First-principles data

transition-state theory on rev-vdW-DF2//r2SCAN+rVV10 (no better than guessing on published processes) predicts that the initial uptake of HfCl4 after the inhibitor pyridine (100 Pa; a full layer wherever it stays) on bare Cu(111) surface versus the β-Si3N4(0001) surface with 6.0 OH per nm² and 6.0 NH per nm² (precursor at 10 Pa) (remark: this method missed its lab check on sticking probabilities; first steps on ideal surfaces, not a film's selectivity; the limits are for a further step that takes 1 s or no time; the slab has a lower form; this approach missed its lab check on selectivity; uptake on Cu(111) is rough; uptake on hydroxylated Si3N4 may be too low) has a lower end of the estimated range of log10 of the Cu(111) versus hydroxylated Si3N4 uptake-rate ratio at 150 °C of -8.8, a lower end of the estimated range of log10 of the Cu(111) versus hydroxylated Si3N4 uptake-rate ratio at 250 °C of -1.8, a lower end of the estimated range of log10 of the Cu(111) versus hydroxylated Si3N4 uptake-rate ratio at 350 °C of -3.3, an upper limit of lg of the ratio of uptake rates, Cu(111) over hydroxylated Si3N4, at 150 °C of 9.2, an upper limit of lg of the ratio of uptake rates, Cu(111) over hydroxylated Si3N4, at 250 °C of 8.4 and an upper limit of lg of the ratio of uptake rates, Cu(111) over hydroxylated Si3N4, at 350 °C of 7.7.